TlPd2Se3 [P-3m1]
functional: HSE06 hybrid DFT
calculated bandgap energy: 0.55 eV

orthorhombic yttrium pentaphosphate
functional: HSE06 hybrid DFT
calculated bandgap energy: 7.69 eV

orthorhombic nickel arsenate
functional: r2SCAN+U+rVV10
remark: the magnetic order is undecided
maximum local magnetic moment: 1.71 μ_B
saturation magnetisation μ_0M_s: 0.17 T
energy of the lowest non-ferromagnetic order relative to the ferromagnetic state: -5 meV per magnetic atom

Cu$_7$Ag [P4/mmm]
functional: r2SCAN meta-GGA
calculated density: 9.39 g/cm³
energy above the lowest-energy combination of other phases: 50 meV per atom
crystal binding energy relative to isolated atoms: 3.72 eV per atom
N(E$_F$): 0.29 per eV per atom

La4Cu [I4/m]
functional: DFT (PBEsol)
G-modulus: 17 GPa
E: 43 GPa

CuMg$_2$V$_2$O$_8$ [P2$_1$/c]
functional: r2SCAN+U with independent particles and r2SCAN+U's gap, at long wavelengths
zero-frequency birefringence at the independent-particle level: 0.137
long-wavelength refractive index (IPA): 2.20

hexagonal MnNiGa
functional: time-dependent r2SCAN
position of the main maximum of −Im(1/ε) in TD-DFT: 19.5 eV

karrooite (magnesium dititanate)
functional: r2SCAN meta-GGA
r2SCAN-BTE κ$_l$ ∥ a at 300 K: 10.86 W/mK
component of the lattice thermal conductivity tensor along b at 300 K (DFT-r2SCAN, BTE): 9.24 W/mK
lattice thermal conductivity along [001] at 300 K obtained by solving the BTE with r2SCAN force constants: 9.68 W/mK
κ-weighted median phonon MFP (r2SCAN, BTE, 300 K): 72.8 nm
κ$_L$ (avg., isotopically pure, 300 K, r2SCAN-BTE): 9.97 W/mK
4-phonon to total scattering rate ratio for heat-carrying modes (phonon BTE, r2SCAN, 300 K): 7.1 %

CrV$_2$Te$_4$ [Cm]
functional: r2SCAN+rVV10
principal plasma energy ratio ħω_p,mid/ħω_p,max: 0.72
solar-weighted absorptance of a planar surface: 63 %
T$_{vis}$ (daylight, 10 nm thick film): 42 %
plasmonic quality factor −ε$_1$/ε$_2$ at 633 nm: 0.00
R(633 nm): 34 %
reflectance difference between polarizations at 633 nm: 4 points

Ca$_4$TiSn$_3$Si$_4$O$_{20}$ [P-1]
functional: HSE06 hybrid DFT
magnetic moment: 0.00 μ_B/atom

LaCuTeS [P2$_1$/c]
functional: an optimally tuned hybrid with spin-orbit coupling
calculated bandgap energy: 0.99 eV

V3Ni7 [C2/m]
functional: r2SCAN meta-GGA
G-modulus: 100 GPa
E: 262 GPa